With HISS, we obtain for interstitial oxygen near the interface of SiO2 with Si0.75Ge0.25(001) pseudomorphically strained to Si (2.4 Å inside a-SiO2 from interface 1, Si coordination number 2 (q = 0) and 2 (q = -2)) (remark: one site in one model; the defect moves or rebonds away from this site; its depth differs with its charge; the same calculation in HSE06 missed its lab check) an effective Hubbard correlation energy U of the defect at charge -1 of 0.85 eV. With hybrid DFT (HSE06), we obtain for vacant As site near the boundary between HfO2 and GaAs(110) (depth 0.9 Å into GaAs from interface 1 (top GaAs(110)/HfO2 interface), bonded to 3 Ga and 1 Hf) (remark: one site in one model; includes a wider rearrangement of the stack; the defect moves or rebonds away from this site; not converged with the cell's size; this method missed its lab check) an effective Hubbard correlation energy U of the defect at charge -1 of 0.62 eV and an effective Hubbard correlation energy U of the defect at charge -2 of -0.17 eV.